{"formula": "Sr2InRuO6", "sg": "No. 14", "xc": "DFT (r2SCAN)", "volume [Å³/atom]": 13.0}